Calculations on Al8N4AsP3 (Cm) with DFT (r2SCAN) yield a computed band gap of 0.40 eV.
Calculations on K4CdBi2 (R-3m) with DFT (LDA) yield a computed smallest direct gap of 0.384 eV.
With PET-OMat-S (machine-learned potential), we obtain for a Sb substitutional on Sn in SnZrCl6 (R-3) (on 1 of 4 sublattice sites) a substitution energy of 1.67 eV.
With HISS, we obtain for GdCo2Si2 (I4/mmm) a density of states within about 0.4 eV of the Fermi level of 0.212 states/eV per atom and a largest spin moment on one atom of 7.136 μB.
Calculations on CaYPt4In2 (P-6m2) with DFT (PBEsol) yield an elastic constant C33 of 163.9 GPa, an elastic constant C44 of 43.27 GPa, a Poisson's ratio (Hill average) of 0.350, a longitudinal speed of sound in a polycrystal of 3.825 km/s, a transverse speed of sound in a polycrystal of 1.836 km/s and an elastic Debye temperature of 227.1 K.
With DFT (r2SCAN), we obtain for Ba2Zn6In (P-3m1) a density of states within about 0.4 eV of the Fermi level of 0.490 states/eV per atom.
Calculations on the (100) surface of FrAuSe (Cmcm) (10.9 Å film) with sX-LDA yield a computed smallest direct gap of 1.869 eV.
With DFT (LDA), we obtain for V3TeSe (Cmcm) a density of states within about 0.4 eV of the Fermi level of 0.798 states/eV per atom.
With DFT (r2SCAN), we obtain for the neutral K self-interstitial in KAgRuCl6 (P312) (cell size N_atoms = 27) a net spin moment of the cell of 5 μB and a largest spin moment on one atom of 1.155 μB.
With PET-OMAD-S+D3(BJ) (machine-learned potential), we obtain for CsTlCu2Cl4 (I222) (remark: doubtful: it relaxed to a cell whose proportions differ from the given one's by over 8%) a shear modulus (Hill average) of 5.35 GPa, a Young's modulus (Hill average) of 14.49 GPa, a Poisson's ratio (Hill average) of 0.354, a longitudinal speed of sound in a polycrystal of 2.241 km/s, a transverse speed of sound in a polycrystal of 1.064 km/s and an elastic Debye temperature of 119.3 K.
Calculations on ScIn3Cr2O12 (Amm2) with PET-MAD-S 1.6 (machine-learned potential) yield a shear modulus (Hill average) of 50.89 GPa, a Young's modulus (Hill average) of 137.3 GPa, a highest zone-centre vibration of the computed cell of 976.7 cm⁻¹, an energy of mixing from In2CrO6 and Sc2CrO6 in the I-42m structure of 6.342 meV/atom, a Poisson's ratio (Hill average) of 0.349 and a longitudinal speed of sound in a polycrystal of 6.474 km/s.
With r2SCAN+rVV10, we obtain for an Al substitutional on Ni in NbIrNiZn (I-4m2) (on 1 of 8 sublattice sites) a substitution energy of 0.20 eV.
With DFT (r2SCAN), we obtain for a neutral Bi vacancy (12-fold site) in Ba5Bi2O2 (P4/mmm) (36-atom cell, from the pure elements) a defect formation energy of 3.77 eV.
Calculations on a two-dimensional (2D) nanosheet of SbSe (C2/m) (N = 3 layers) with r2SCAN+rVV10 yield a density of states within about 0.2 eV of the Fermi level of 0.051 states/eV per atom.
Calculations on Rb2GeCl4Br2 (I4/mmm) with r2SCAN+rVV10 yield a computed widest gap near the Fermi level of 2.622 eV and a computed gap between filled and empty levels of 1.659 eV.
With DFT (r2SCAN), we obtain for ZrNb3C3 (R3m) a lattice constant a of 3.178 Å and a lattice constant c of 31.23 Å.